Calculated properties

With PBEsol+SOC, we obtain for ordered Cd0.75Zn0.25S0.75Te0.25 (space group Pm, monoclinic) (-1% biaxial strain in the (010) plane) a theoretical lowest direct band-gap energy E_dir of 0.626 eV.
With r2SCAN+D3(BJ), we obtain for Sn4ZrS5Se5 (space group P3m1) a theoretical lowest direct band-gap energy E_dir of 1.216 eV.